Computed values

Pb2Li2KCl8 [P-1, triclinic] was studied in PET-MAD-S 1.6 (machine-learned potential), where its bulk modulus equals 10 GPa.
Within AM05, Pt2Ni2AgRu3 [I4mm] (remark: doubtful: it includes the strain energy of another functional's geometry) is found to have a formation energy of 0.24 eV/atom.
MgCdZn2O4 [Pm] (+2% biaxial strain in the (010) plane, other dimensions held) was studied in DFT-PBEsol (remark: doubtful: the k-mesh, or the interpolation on it, may be too coarse), where its static dielectric constant equals 10.8.
Sc6S2OSe6 [Imm2, orthorhombic] (biaxially strained by -3.6% in the (001) plane, cell otherwise fixed) was studied in DFT-r2SCAN, where its energy relative to the unstrained cell equals 12.00 meV/atom and its mean in-plane stress, positive in tension equals -1.817 GPa.
VTa2TiC3 [R3m, rhombohedral] was studied in DFT-PBEsol, where its density of states within about 0.2 eV of the Fermi level equals 0.618 states/eV per atom.
Within PET-OMat-S (machine-learned potential), Co2Ni3 [Cmmm, orthorhombic] is found to have a lowest optical phonon at the zone centre (negative if imaginary) of -45.54 cm⁻¹.
Within DFT-HSE06, LaNaCs2F6 [I4/m, tetragonal] is found to have an electron effective mass of 0.46 m_e.
YZn2Ga6 [P6/mmm] was studied in PET-OMat-S (machine-learned potential), where its volume equals 19.0 Å³/atom.